| Compound | Space group | Case | Method | Remark | Result |
|---|---|---|---|---|---|
| hydroxylated β-Ga2O3 substrate, (010) face, OH site density 5.8 nm^-2 (terminal) and 5.8 nm^-2 (bridging) | - | reaction O-InEt2* + H2O → O-InEt(OH)* + C2H6 (co-reactant's ligand exchange; following O-H* + InEt3 → O-InEt2* + C2H6; the grafted In is bonded to one O and two OH of the surface), 1.37 nm² cell | HSE06-D3(BJ)//r²SCAN+rVV10 | not checked against measurements | precursor-state adsorption energy before reaction (negative = bound) -0.78 eV; overall reaction energy, from separated reactants to separated products -0.89 eV; reaction energy at the most stable site found, from separated reactants to separated products -1.67 eV; reaction energy ΔE, separated reactants → adsorbed products (before desorption) -1.22 eV; energy needed to release the adsorbed product into the gas phase 0.33 eV |
| gas-phase ligand exchange Al(CH3CH(CH3)O)(CH3)2 + GeH4 → AlH(CH3CH(CH3)O)(CH3) + GeH3CH3 | - | - | transition-state theory with Eckart tunneling on r²SCAN-D4//ωB97X-D3(BJ) | not checked against measurements | log10 of the bimolecular rate constant in cm³/(molecule·s) at 100 °C (high-pressure limit) -31.8; log10 of the bimolecular rate constant in cm³/(molecule·s) at 200 °C (high-pressure limit) -28.2; log10 of the bimolecular rate constant in cm³/(molecule·s) at 300 °C (high-pressure limit) -25.8; log10 of the bimolecular rate constant in cm³/(molecule·s) at 400 °C (high-pressure limit) -24.1 |
| aminated m-HfO2(001) with 3.8 bridging NH2 and 3.8 bridging OH per nm² | - | etch step *Hf + *OH + HCl(g) → *Hf-Cl + H2O(g) (HCl turning OH into H2O), 1.06 nm² cell | r²SCAN+rVV10 | the path doesn't form the gaseous product; the surface is metastable, as it has a lower form | ZPE(TS) − ZPE(adsorbed state) -0.05 eV; ΔZPE of the transition state relative to the separated reactants 0.00 eV |
| cubic diamond (carbon) | - | (Ge_C–Mg_C) defect complex, charge +1, spin 1/2, about Cs symmetry, nucleus: Mg with 9 C at 1.83 to 2.12 Å and 1 Ge at 2.25 Å, part of the defect, 1.86 Å from the atom with the most spin | DD-PBE0 on HSE06 geometries | the isotropic part lacks core polarization | ²⁵Mg Fermi contact term a_iso 0.46 MHz; axial component b of the ²⁵Mg hyperfine tensor (A_∥ = A_iso + 2b) -2.57 MHz |
| Ru(CH2CHCHCH2)(PhEt) adsorbed on Ru(10-15) precovered with 1.2 PhEt per nm² | - | 1.69 nm² cell, PhEt: ethylbenzene | optB88-vdW//rev-vdW-DF2 | the same calculation in rev-vdW-DF2 missed its lab check on clean surfaces; an adsorbate's ring lies on the surface, and has nearly left its metal | E_ads (negative if bound) -4.86 eV; change in adsorption energy relative to the clean surface (positive = weaker binding) -0.42 eV |
| non-crystalline In-Zn oxide of metal composition In:Zn = 1:1 | - | 12 non-hydroxyl O atoms (those within 4 Å of the defect) at interstitial H (charge +1; as a hydroxyl; nearest metals Zn at 2.5 Å, Zn at 2.5 Å, Zn at 2.5 Å, In at 2.7 Å and In at 2.8 Å) | r2SCAN | not checked against measurements; a learned potential made the glass; includes a lasting rearrangement of the glass; without the cell's charged background, about 0.2 eV higher per unit of positive charge | average initial-state O 1s core-level binding energy shift relative to the same atoms in the defect-free structure 0.21 eV |
| cubic zinc-blende GaN with 8.33% of the cations substituted by Be and 8.33% by Si | - | stress-free, one quasi-random Ga40Be4Si4N48 cell | r²SCAN+rVV10 | not checked against measurements | a-axis length 4.420 Å |
| near-interfacial V_O center in the SiO2 (amorphous)/β-Ga2O3(-201) stack | - | 0.4 Å into the amorphous SiO2 from interface 2, at a site bonded to 2 Ga + 1 Si | r2SCAN | one site in one model; the same calculation in HSE06 missed its lab check | effective electron correlation energy, U_eff, of the defect in charge state +1 0.26 eV |
| intermediate (IM) formed from HfF4 and SiF2 en route to the insertion product Hf(SiF3)F3 in the gas phase | - | singlet, with both the old and the new bonds | ωB97X-D3(BJ) | - | entropy change from the isolated reactants at 298 K and 1 bar -172.0 J/(mol K); r_Hf–F (extra reactant–reactant bond) 2.26 Å; MBO(Hf–F) for the additional bond between reactants 1 and 2 0.30; Hirshfeld group charge Q of the atoms originating from the first reactant -0.05 e |
| θ-Al2O3 | C2/m | Si on Al's site next to a vacancy of O, charge +1, at a 3-fold site of O, C1 symmetry | RPBE at r²SCAN's lattice | - | ⟨d(Si–O)⟩ over 3 O neighbors of the defect Si 1.708 Å |
| the reaction Co(tmeda)Cl2* → Co(CH3N(CH2)CH2CH2N(CH3)CH3)Cl2* + H* on Co/Si-terminated CoSi(100) precovered with 3.8 I per nm² | - | 1.56 nm² cell, tmeda: tetramethylethylenediamine | harmonic transition-state theory on rev-vdW-DF2 | this method missed its lab check on clean surfaces' barriers; the search may have missed a lower arrangement of the layer; any barrier to entering the layer is left out; may be too fast, as any rise to the separated fragments isn't counted | log10 of the reactive sticking probability at 300 °C, assuming no blocking by the layer 0.0 |
| W (wolfram) | Pm-3n | vacancy-mediated K diffusion, on W's site, paired with a vacancy of W | r2SCAN | - | Q_Bader(K), lowest-energy state 0.54 e; local magnetic moment on K in the most stable configuration 0 μB; defect relaxation volume in the ground state -0.4 Å³; shortest K-W distance in the lowest-energy state 2.67 Å |
| diamond cubic Si | Fd-3m | N on Si's site next to Se on Si's site, charge 0, spin 1/2, about C3v symmetry, nucleus: Si with 3 Si at 2.33 to 2.35 Å and 1 Se at 2.42 Å, with the most spin, mean of 3 alike | PBEsol on HSE06 geometries | the cell is far too small for this state; sensitive to the k-mesh | N↑ − N↓ in the atom's Voronoi cell 0.050 electrons |
| wurtzite gallium mononitride | - | (Mn_Ga–O_N) defect complex, charge +1, spin 2, about Cs symmetry, nucleus: Ga with 4 N at 1.94 to 1.98 Å, 3.24 Å from the atom with the most spin | PBEsol on HSE06 geometries | - | e²qQ/h for ⁶⁹Ga 8.57 MHz; N↑ − N↓ in the atom's Voronoi cell 0.011 electrons |
| gaseous RuClBr3 | - | name: tribromochlororuthenium | binary-encounter-Bethe (BEB) theory on G0W0 levels//ωB97X-D3(BJ) | not checked against measurements | peak electron-impact total ionization cross section (TICS) 21.5 Å²; electron energy at the ionization cross section maximum 66 eV |
| Ti–O scission reaction between HCl and a water-solvated titanium silicate cluster (TiF3-OSi(OH)3) | - | 3 further explicit waters, etchant at 1 mol/L, its parts already together, a path on which the metal first binds the new group | ωB97M-V/C-PCM//B3LYP-D4 | this method missed its lab check; no saddle was found, so a constrained structure stands in for it; includes the metal's uptake of water; the metal may hold too few waters; forms with a further bridge, which can be much lower, were left out | ΔG‡ for Ti-O bond cleavage via TS3 measured from the separated reactants at 25 °C 4.1 kJ mol⁻¹ |
| gaseous TiMeCl | - | name: chloro(methyl)titanium | G0W0@ωB97X-D3(BJ)//ωB97X-D3(BJ) | not checked against measurements | BE of occupied level 7 (levels counted from the highest, degeneracies grouped) 12.2 eV; BE of occupied level 8 (levels counted from the highest, degeneracies grouped) 12.3 eV; BE of occupied level 9 (levels counted from the highest, degeneracies grouped) 13.7 eV; BE of occupied level 10 (levels counted from the highest, degeneracies grouped) 21.5 eV; BE of occupied level 11 (levels counted from the highest, degeneracies grouped) 23.7 eV |
| amorphous In-Ga-Zn oxide (In:Ga:Zn = 1:3:2) | - | O atom (of a hydroxyl; neighbours Ga at 2.00 Å (which has 5 O), In at 2.38 Å (6 O); H at 0.966 Å; 0.97 Å from the defect) at interstitial H (charge -1; as a hydroxyl; nearest metals Ga at 2.4 Å, Ga at 2.7 Å, Ga at 2.7 Å, In at 2.7 Å and In at 2.8 Å) | LAK on r²SCAN geometries | such values missed their lab check; a learned potential made the glass; metals trap two of the electrons, and in HSE06 such forms are almost never as stable as charge +1 | nuclear quadrupole coupling constant C_Q of ¹⁷O -7.25 MHz; EFG asymmetry parameter η 0.25 |
| AlIr | Pm-3m | Si_Al center | r2SCAN | - | Si Bader charge 1.26 e; Si site moment, m(Si) 0 μB; relaxation volume -0.6 Å³; minimum Si-Ir distance 2.55 Å; minimum Si-Al distance 3.02 Å |
| Al substituted on the Ni sublattice at the Si-terminated NiSi2(111) ‖ Ta-terminated WC-type TaN(0001) coincidence interface | - | most stable site, one solute atom per 0.88 nm², matched at 7:12 surface cells, rotated by 10.9°, TaN strained by -1% and -1% | r2SCAN | an idealized interface, with no sites tried inside the TaN | solute-to-nearest-Si distance for the Al solute 2.44 Å; solute-to-nearest-Ta distance for the Al solute 2.75 Å; Bader charge of the Al solute 1.80 e; V_Voronoi of the Al solute 15.6 Å³ |
| formation of MoBr* and O* from MoOBr* on the Mo/N-terminated β-Mo2N(001) slab | - | - | harmonic transition-state theory on RPBE//rev-vdW-DF2 | - | log10 k_f(200 °C) in s⁻¹ -4.9; log10 k_f(300 °C) in s⁻¹ -1.8; log10 k_f(400 °C) in s⁻¹ 0.4; log10(k_rev/s⁻¹) at 300 °C, per site at unit coverages 7.7 |
| HfC | Fm-3m | F trapped at a vacancy of C, F next to 6 Hf, including the vacancy's formation, F taken from HF with release of H2, removed C referred to the pure element | PBEsol on rescaled r²SCAN geometries | not checked against measurements | dissolution energy neglecting zero-point vibrations -0.21 eV; E_sol incl. r2SCAN ZPE -0.28 eV |
| wurtzite BeO | P63mc | Cl on O's site next to a vacancy of O, in the lowest form on its migration path | r2SCAN | the pair may not be bound; a rival form or path lies close; not checked against measurements | defect relaxation volume in charge state +3 at E_F = E_VBM 18.5 Å³; relaxation volume in charge state +3 with the Fermi level at the conduction band minimum 42.2 Å³ |
| diffusion of the pair of substitutional Cl and a vacancy on Co sites in bulk fluorite CoSi2 | - | - | PBEsol | not checked against measurements; a path might leave an antisite behind | migration activation energy 2.62 eV |
| Pd atom dissolved interstitially in amorphous Ru50Zr50 | - | relaxed from the largest voids, mean over sites | RPBE on r²SCAN geometries | not checked against measurements; a learned potential made the glass | dissolution energy relative to bulk Pd -0.65 eV; insertion energy at the transition state of the easiest hop, with respect to bulk Pd 0.37 eV |
| w-aluminium nitride | - | (Ge_Al–V_N) defect complex, net spin 0 μB at charge +2 and 1 μB at charge +1 | HISS | such values missed their lab check | emission linewidth at 0 K for electron capture by the +2 charge state 0.51 eV; emission bandwidth at 0 K for hole capture by a center of charge +1 0.51 eV |
| amorphous Ga-Zn oxide (Ga:Zn = 1:2) | - | O atom (bonded to 1 Ga and 3 Zn; 3.39 Å from the defect) at an O vacancy with one H 2.8 Å away (charge -1; as H on metal; the missing O was bonded to 3 Ga; the metals nearest to the vacant site are Ga at 1.5 Å, Ga at 1.6 Å, Ga at 2.5 Å, Zn at 3.3 Å and Zn at 3.7 Å) | LAK on r²SCAN geometries | such values missed their lab check; a learned potential made the glass; metals trap two of the electrons, and in HSE06 such forms are almost never as stable as charge +1 | nuclear quadrupole coupling constant C_Q of ¹⁷O 3.34 MHz |
| NbSi2 (niobium disilicide) | P6_222 | vacancy-mediated Hf diffusion, on Nb's site, paired with a vacancy of Nb | optB86b-vdW on r²SCAN geometries | the same calculation in r2SCAN missed its lab check; an upper bound | Q at fixed vacancy concentration 4.63 eV |
| Zn-doped SiGe (F-43m, 7.3×10²⁰ cm⁻³, 3.12% of Ge sites substituted) | - | ordered alloy, periodic array of neutral dopants, at the undoped r2SCAN lattice, no spin-orbit coupling | LAK on r²SCAN geometries | not checked against measurements | computed undoped host band gap 1.112 eV |
| AlSc2 | P6_3/mmc | antisite mixing between the sublattices, long-range order parameter 0.76, where 1 is ordered and 0 random | r²SCAN on PBEsol geometries | - | electronic density of states at the Fermi energy, N(E_F) 0.99 states/(eV atom); E − E_perfect per atom 0.086 eV/atom |
| non-crystalline In–Ga–Zn oxide with [In]:[Ga]:[Zn] = 10:1:1 | - | In atom (bonded to 6 O; 3.83 Å from the defect) at an O vacancy holding one H (charge +1; as H on metal; the missing O was bonded to 1 In, 1 Ga and 1 Zn; nearest metals Ga at 1.8 Å, Zn at 2.0 Å, In at 2.2 Å, In at 3.3 Å and In at 3.7 Å) | LAK on r²SCAN geometries | such values missed their lab check, which had only other elements; a learned potential made the glass; the structure isn't a minimum in HSE06 | nuclear quadrupole interaction constant C_Q(¹¹⁵In) -319 MHz |
| bare β-Si3N4(0001) | - | F atom (bonded to Si of the surface; F-surface Si 1.58 Å) of reacted SF6 (split into F2S (on N) and 4 × F (on Si)), coverage 0.67 per nm² | r²SCAN ΔSCF on r²SCAN+rVV10 geometries | not checked against measurements; the surface is metastable, as it has a lower form; other products may be lower | F 1s core-level shift (CLS) from the line of F bound to S in gas-phase SF6 -3.62 eV; F 1s BE shift, initial-state part (reference: F bonded to S in gas-phase SF6) -2.20 eV; final-state effect on the F 1s core-electron binding energy shift from F bonded to S in gaseous SF6 -1.42 eV |